First-principles data

Crystal	System	Method	Remark	Gibbs energy of the reactant complex relative to the separated reactants (25 °C) [kJ/mol]	Gibbs energy of the first transition state relative to the separated reactants (Zr-F forms, 25 °C) [kJ/mol]	Gibbs energy of the first intermediate relative to the separated reactants (with the bond whole and a new group other than water on the metal, 25 °C) [kJ/mol]	Gibbs energy of the second transition state relative to the separated reactants (2 H transfers, 25 °C) [kJ/mol]	Gibbs energy of the second intermediate relative to the separated reactants (with the bond whole and a new group other than water on the metal, 25 °C) [kJ/mol]	Gibbs energy of the third transition state relative to the separated reactants (2 H transfers, 25 °C) [kJ/mol]
breaking of the Zr-O bond in a cluster model of ZrO<sub>2</sub>, Zr(OH)<sub>3</sub>-OZr(OH)<sub>3</sub>, on reaction with HF in the aqueous phase	6 additional explicit H₂O, etchant at 1 mol L⁻¹, path starting with binding of the new group at the metal center	ωB97M-V/C-PCM//B3LYP-D4	this method missed its lab check; includes the metal's uptake of water; the metal may hold too few waters; forms with a further bridge, which can be much lower, were left out	-151.9	-122.1	-193.0	-150.5	-183.1	-130.4